DFT results

Y2In in P-62m was studied in r2SCAN, where its plasma frequency equals 2.90 eV, its rms Fermi velocity equals 3.90 ×10⁵ m/s, its resistivity times mean free path equals 24.5 ×10⁻¹⁶ Ω m², its lowest plasma frequency equals 1.13 eV, its highest plasma frequency equals 4.76 eV and its resistivity times mean free path along best axis equals 9.48 ×10⁻¹⁶ Ω m².
RbNaHgF6 in P312 was studied in HSE06, where its calculated least direct gap equals 3.43 eV and its calculated band gap with spin-orbit coupling equals 2.51 eV.
Within r2SCAN+rVV10, RbLiHgS2 in I-4m2 is found to have an electron density of states mass of 0.23 m_e, an effective density of conduction states at 300 K of 2.8e+18 per cm³, a distance to the next conduction band of 2.46 eV, a hole mass of 0.82 m_e, a hole density of states mass of 1.1 m_e and an effective density of valence states at 300 K of 2.9e+19 per cm³.
Within r2SCAN, PrCu2Ge2 in I4/mmm (remark: 4f levels left out) is found to have a calculated band gap of 0.00 eV.